DFT results

According to BLYP, Y2Al2Se [No. 166] has an electronic density of states near the Fermi level (within about 0.2 eV) of 0.343 states/eV per atom.
According to WC, WP [No. 109] has an electronic density of states near the Fermi level (within about 0.2 eV) of 0.541 states/eV per atom and an average Fermi velocity of 4.724 10⁵ m/s.
At the DFT-PBEsol level, SrCr2C2 [I4/mmm] (-1% biaxial strain in the (001) plane) shows an electronic density of states near the Fermi level (within about 0.2 eV) of 0.871 states/eV per atom, a spin polarization near the Fermi level of -4.81 %, a maximum site-projected spin moment of 0.229 μ_B, an elastic strain energy of 1.873 meV atom⁻¹ and an average in-plane stress (tensile positive) of -1.980 GPa.
According to mBEEF, ZrPdNiGa [No. 216] has an electronic density of states near the Fermi level (within about 0.2 eV) of 0.690 states/eV per atom and an average Fermi velocity of 3.836 10⁵ m/s.
According to DFT-PBEsol, TaWTi2C4 [No. 25] has an electronic density of states near the Fermi level (within about 0.2 eV) of 0.815 states/eV per atom, a G_Hill of 101.2 GPa, a polycrystalline Young's modulus (Hill) of 270.2 GPa, a Voigt-Reuss-Hill Poisson ratio ν_VRH of 0.335, an aggregate compressional wave velocity V_P of 6.432 km s⁻¹ and a v_t (polycrystal) of 3.201 km s⁻¹.
According to DFT (r2SCAN), CdCuOS [No. 129] (-0.75% biaxial strain in the (100) plane) has an electronic density of states near the Fermi level (within about 0.2 eV) of 0.244 states/eV per atom, an elastic strain energy of 0.447 meV atom⁻¹ and an average in-plane stress (tensile positive) of -0.746 GPa.
At the hybrid DFT (HSE06) level, TcNiPdSe6 [No. 149] shows an electronic density of states near the Fermi level (within about 0.2 eV) of 0.276 states/eV per atom, a spin polarization near the Fermi level of -46.43 % and a maximum site-projected spin moment of 2.214 μ_B.
According to hybrid DFT (HSE06), Nb3IrPd2 [No. 123] has an electronic density of states near the Fermi level (within about 0.2 eV) of 0.586 states/eV per atom.
According to DFT (r2SCAN), SbTe5 [No. 10] (+3% biaxial strain in the (001) plane, other dimensions held) has an electronic density of states near the Fermi level (within about 0.2 eV) of 0.480 states/eV per atom, an elastic strain energy of 13.05 meV atom⁻¹ and an average in-plane stress (tensile positive) of 1.911 GPa.
According to TM, Hf2ZrRuN4 [No. 187] has an electronic density of states near the Fermi level (within about 0.2 eV) of 0.542 states/eV per atom.
According to optB86b-vdW, Os2O5 [No. 12] has an electronic density of states near the Fermi level (within about 0.2 eV) of 0.353 states/eV per atom.
According to DFT-PBEsol, LiTi2Ir3 [P4/mmm] has an electronic density of states near the Fermi level (within about 0.2 eV) of 0.369 states/eV per atom.
At the DFT-PBEsol level, CaIrGaSi [R3m] shows an electronic density of states near the Fermi level (within about 0.2 eV) of 0.487 states/eV per atom, an average Fermi velocity of 6.174 10⁵ m/s, a G_Hill of 42.78 GPa, a polycrystalline Young's modulus (Hill) of 111.0 GPa, a stiffness matrix element C11 of 193.2 GPa and a stiffness matrix element C12 of 105.1 GPa.
At the DFT (r2SCAN) level, Zr2AgAl [No. 123] shows an electronic density of states near the Fermi level (within about 0.2 eV) of 0.832 states/eV per atom, an average Fermi velocity of 3.685 10⁵ m/s, a directionally averaged bare plasma frequency of 4.476 eV, a Drude plasma frequency for light polarized in the basal plane of 4.970 eV, an unscreened plasma frequency along c of 3.272 eV and a directionally averaged resistivity–mean free path product of 11.02 10⁻¹⁶ Ω m².
According to rSCAN, CaAu2AgZn2 [No. 164] has an electronic density of states near the Fermi level (within about 0.2 eV) of 0.322 states/eV per atom.
According to hybrid DFT (HSE06), TaW2C2 [No. 71] has an electronic density of states near the Fermi level (within about 0.2 eV) of 0.232 states/eV per atom.
At the SCAN level, LaYSbC2 [No. 107] (remark: doubtful) shows an electronic density of states near the Fermi level (within about 0.2 eV) of 0.348 states/eV per atom.
According to DFT-PBEsol, TiNbW2N4 [No. 25] has an electronic density of states near the Fermi level (within about 0.2 eV) of 0.308 states/eV per atom, a G_Hill of 219.7 GPa, a polycrystalline Young's modulus (Hill) of 546.8 GPa, a Voigt-Reuss-Hill Poisson ratio ν_VRH of 0.244, an aggregate compressional wave velocity V_P of 7.462 km s⁻¹ and a v_t (polycrystal) of 4.340 km s⁻¹.
At the vdW-DF3-opt2 level, MoZn3 [No. 123] (on the lattice of TaZn3) shows an electronic density of states near the Fermi level (within about 0.2 eV) of 0.790 states/eV per atom and an average Fermi velocity of 3.569 10⁵ m/s.
According to DFT (LDA), TaTiCrRu [P4mm] has an electronic density of states near the Fermi level (within about 0.2 eV) of 0.815 states/eV per atom, an average Fermi velocity of 3.391 10⁵ m/s and a maximum site-projected spin moment of 0.068 μ_B.
According to optB88-vdW, Ru2Ga3 [No. 139] has an electronic density of states near the Fermi level (within about 0.2 eV) of 0.436 states/eV per atom.
According to DFT (r2SCAN), Ta2WRu3 [No. 38] has an electronic density of states near the Fermi level (within about 0.2 eV) of 0.730 states/eV per atom, a directionally averaged bare plasma frequency of 5.957 eV and a directionally averaged resistivity–mean free path product of 7.912 10⁻¹⁶ Ω m².
At the hybrid DFT (HSE06) level, Hf2Zr2CN3 [P-3m1] shows an electronic density of states near the Fermi level (within about 0.2 eV) of 0.207 states/eV per atom, a G_Hill of 167.1 GPa, a polycrystalline Young's modulus (Hill) of 413.2 GPa, a stiffness matrix element C11 of 527.3 GPa, a stiffness matrix element C12 of 156.4 GPa and a stiffness matrix element C13 of 95.91 GPa.
At the hybrid DFT (HSE06) level, Y2Zn2Te [No. 187] shows an electronic density of states near the Fermi level (within about 0.2 eV) of 0.435 states/eV per atom.
At the DFT-PBEsol level, BaSm2O3 [No. 164] shows an electronic density of states near the Fermi level (within about 0.2 eV) of 2.727 states/eV per atom, a spin polarization near the Fermi level of 94.71 %, a G_Hill of 61.48 GPa, a polycrystalline Young's modulus (Hill) of 154.2 GPa, a stiffness matrix element C11 of 183.3 GPa and a stiffness matrix element C12 of 57.86 GPa.
At the hybrid DFT (HSE06) level, SrAg2Si2 [No. 139] shows an electronic density of states near the Fermi level (within about 0.2 eV) of 0.259 states/eV per atom.
At the DFT-PBEsol level, BaNiSn3 [I4mm] (+2% biaxial strain in the (001) plane) shows an electronic density of states near the Fermi level (within about 0.2 eV) of 0.405 states/eV per atom, an elastic strain energy of 7.425 meV atom⁻¹ and an average in-plane stress (tensile positive) of 2.164 GPa.
According to DFT-PBEsol, SrIrFeB2 [No. 119] has an electronic density of states near the Fermi level (within about 0.2 eV) of 0.688 states/eV per atom, a spin polarization near the Fermi level of -38.10 % and a maximum site-projected spin moment of 0.451 μ_B.
According to r2SCAN+SOC, Ca2AgCd [No. 225] has an electronic density of states near the Fermi level (within about 0.2 eV) of 0.726 states/eV per atom and an average Fermi velocity of 6.135 10⁵ m/s.
At the DFT (r2SCAN) level, L12 TiIr3 [No. 221] shows an electronic density of states near the Fermi level (within about 0.2 eV) of 0.648 states/eV per atom, an average Fermi velocity of 4.910 10⁵ m/s, a directionally averaged bare plasma frequency of 6.015 eV and a directionally averaged resistivity–mean free path product of 7.931 10⁻¹⁶ Ω m².
At the MS-B86bl level, BaAgCuSi [No. 160] shows an electronic density of states near the Fermi level (within about 0.2 eV) of 0.398 states/eV per atom and an average Fermi velocity of 6.204 10⁵ m/s.
According to hybrid DFT (HSE06), YPt5As [No. 123] has an electronic density of states near the Fermi level (within about 0.2 eV) of 0.218 states/eV per atom.